Calculated properties

- SeSiZn [No. 156], at 1 GPa: WC density of electronic states g(E) within roughly 0.2 eV on either side of the Fermi level 0.312 states/eV per atom, average Fermi velocity 8.900 10⁵ m/s
- C5Si2Ti2V [No. 156]: GGA-PBEsol min. optical phonon freq. at Γ (imag. as negative) 72.03 cm⁻¹
- O3ScV [No. 62], uniaxial strain ε = -0.5% along [010]: r²SCAN highest spin magnetic moment among all atomic sites 1.590 μB, elastic strain energy 0.161 meV atom⁻¹, stress along the uniaxial loading direction (positive for tension) -1.021 GPa
- LaNO2Zr [No. 74]: GGA-PBEsol (remark: doubtful) conduction-band effective mass 0.77 m_0